The Ga-Ga pair (GaSi–GaSi) in 4H-SiC (in its lowest form at each charge) was studied in HSE06 (remark: not checked against measurements), where its lowest principal value of the elastic dipole (positive if it expands the crystal) (charge -1, Fermi level at the valence band top) equals 4.1 eV, its middle principal value of the elastic dipole (positive if it expands the crystal) (charge -1, Fermi level at the valence band top) equals 15.3 eV and its highest principal value of the elastic dipole (positive if it expands the crystal) (charge -1, Fermi level at the valence band top) equals 19.1 eV.
Within DD-r²SCAN, Sr on Hf's site next to Sr on Hf's site in HfO2 [Pca21] (in its lowest form at each charge) (remark: the supercell may bias an open shell's anisotropy; not checked against measurements) is found to have a lowest principal value of the elastic dipole (positive if it expands the crystal) (charge 0) of 30.2 eV, a middle principal value of the elastic dipole (positive if it expands the crystal) (charge 0) of 41.4 eV and a highest principal value of the elastic dipole (positive if it expands the crystal) (charge 0) of 46.8 eV.
Within HSEsol, the Zn-Zn pair (ZnAl–ZnAl) in alpha-Al2O3 [R-3c, No. 167] (in its lowest form at each charge) (remark: the spin is unsure; the supercell may bias an open shell's anisotropy; not checked against measurements) is found to have a lowest principal value of the elastic dipole (positive if it expands the crystal) (charge +1, Fermi level at the valence band top) of 9.7 eV, a middle principal value of the elastic dipole (positive if it expands the crystal) (charge +1, Fermi level at the valence band top) of 11.6 eV and a highest principal value of the elastic dipole (positive if it expands the crystal) (charge +1, Fermi level at the valence band top) of 17.7 eV.
The As-Ga pair (AsSi–GaSi) in alpha-quartz SiO2 [P3221, No. 154] (in its lowest form at each charge) was studied in DD-r²SCAN (remark: the supercell may bias an open shell's anisotropy; not checked against measurements), where its lowest principal value of the elastic dipole (positive if it expands the crystal) (charge +1, Fermi level at the valence band top) equals -3.1 eV, its middle principal value of the elastic dipole (positive if it expands the crystal) (charge +1, Fermi level at the valence band top) equals 0.9 eV and its highest principal value of the elastic dipole (positive if it expands the crystal) (charge +1, Fermi level at the valence band top) equals 4.2 eV.
Within HSE06, Al on C's site next to interstitial C in C [Fd-3m] (in its lowest form at each charge) is found to have a lowest principal value of the elastic dipole (positive if it expands the crystal) (charge -2, Fermi level at the valence band top) of 35.1 eV, a middle principal value of the elastic dipole (positive if it expands the crystal) (charge -2, Fermi level at the valence band top) of 47.3 eV and a highest principal value of the elastic dipole (positive if it expands the crystal) (charge -2, Fermi level at the valence band top) of 97.8 eV.